DFT results

[ωB97M-V//PBE0-D3(BJ)] gaseous [MnBr2]2 (remark: spin-contaminated; a ground state's spin is unsure): energy of the undecet relative to the singlet = 6.5 kJ/mol